SrFeCO2 [P4/mmm] by DFT-LDA → total magnetic moment per atom 0.3 Bohr magnetons per atom
TlPbI2Br [P4/mmm] by AM05 → harmonic mean of the directional hole effective masses 0.112 mₑ